{"formula": "Al1 O7 Sc1 Si2", "sg": "C2, No. 5", "xc": "PBE", "me* [m_0]": 1.75}
{"formula": "La1 Nb1 O6 Sr2", "sg": "Pmm2, No. 25", "case": "+3% biaxial strain in the (001) plane", "xc": "PBEsol", "me* [m_0]": 0.55}